DFT results

(110) CaF2-type NiSi2 surface, 13.5 Å film / revPBE (remark: doubtful: it includes the strain energy of another functional's geometry) / surface energy σ: 1.05 J m⁻²
AlGaAsSb (space group P3m1, #156) / PET-OMat-S (machine-learned potential) / formation energy per atom: -0.25 eV per atom